Calculations on Al on Si's site next to interstitial F in alpha-quartz SiO2 (space group P3221) (charge +1, spin 1/2, about C1 symmetry, nucleus: Al with 4 O at 1.66 to 1.86 Å, part of the defect, 1.74 Å from the atom with the most spin) with DD-PBE0 on HSE06 geometries (remark: a lower, rearranged state exists; HSE06, which gave the structure, may spread the hole too far; the isotropic part lacks core polarization) yield a ²⁷Al isotropic hyperfine coupling constant of -45.3 MHz and an axial part b of the aluminum-27 hyperfine interaction (A∥ = A$_{iso}$ + 2b) of 1.42 MHz. Calculations on the etch step F2(g) → F (on a further Si and a further Si) + F (on its neighbour Si), with the surface's Si-Si parted (the first reaction of F2 near the Ge-Si dimer bond of (*Si)2(*SiF)GeF; Ge in place of the reacting Si atom) on silicon (100)-(2×1) with a single fluorine on each dimer atom (1.18 nm² surface cell) with HSE06-D3(BJ)//r2SCAN+rVV10 (remark: r2SCAN+rVV10 missed its lab check on barriers; another bond may react more easily) yield an activation energy from the adsorbed state of 0.14 eV, an energy of the TS referenced to the separated reactants of 0.16 eV, an E$_{b}$,rev of 5.77 eV and an overall activation energy, taken as the largest climb from any state to a later one of 0.16 eV. With HSE06 on r2SCAN geometries, we obtain for an O atom (bonded to 2 In and 2 Zn; 3.99 Å from the defect) at interstitial H (charge +1; as a hydroxyl; nearest metals Zn at 2.3 Å, In at 2.5 Å, Zn at 2.7 Å, Zn at 2.7 Å and Zn at 2.8 Å) in amorphous In-Zn mixed oxide with a molar In-to-Zn ratio of 1:3 (remark: such values missed their lab check; a learned potential made the glass; includes a lasting rearrangement of the glass) a ¹⁷O NMR quadrupolar coupling parameter C_Q of 3.53 MHz. With r2SCAN-D4//ωB97X-D3(BJ), we obtain for the dissociative attachment process e + Ta(O)H → H⁻ + TaO in the gas phase (remark: not checked against measurements; a ground state's spin is unsure) a thermodynamic threshold (T = 0 K) of 2.07 eV. With DD-RSH-CAM, we obtain for In on Hf's site in HfSiO4 (space group I41/amd) (remark: a lower state may be missing; a charge may not be stable; this method missed its lab check) a (0/-) CTL above the VBM of 1.65 eV and a (0/-) CTL below the CBM of 7.22 eV. With r2SCAN + T-matrix and Boltzmann transport, we obtain for Mo$_\text{i}$ in wurtzite aluminum nitride (charge state 0, 1×10²⁰ defects per cm³) (remark: this method missed its lab check) a κ$_{L}$ (⊥ c, 300 K) of 121 W m⁻¹ K⁻¹ and a lattice thermal conductivity along the c axis at 300 K of 122 W m⁻¹ K⁻¹. With HSE06 on r2SCAN geometries, we obtain for an O vacancy (charge +1) in amorphous phase of In-Ga-Zn-O with 5:1:3 cation stoichiometry (remark: not checked against measurements; a learned potential made the glass; such forms are almost never the stable ones; most sites may ionize in a larger cell; some sites aren't minima in HSE06; some sites ionize in HSE06) a square root of the second central moment of the full In, Ga and H EPR hyperfine pattern (mean over 15 sites) of 182.0 mT, an rms width of the whole ESR spectrum from In, Ga and H hyperfine splittings (smallest of 15 sites) of 22.6 mT, a maximum standard deviation of the full EPR spectrum due to In, Ga and H hyperfine coupling among 15 sites of 455.2 mT and a 1σ variation in the total rms hyperfine broadening of the ESR spectrum by In, Ga and H nuclei over 15 sites of 137.9 mT. Calculations on interstitial F in non-crystalline Ga-Zn oxide of metal ratio Ga:Zn = 1:2 (charge -1, as a fluoride ion, with F bonded to Ga at 2.01 Å, Ga at 2.11 Å, Zn at 2.28 Å) with r²SCAN (remark: a learned potential made the glass) yield a highest harmonic vibrational frequency of the defect atoms (host fixed) of 375 cm⁻¹ and a q$_{Bader}$ of that F of -0.82 e.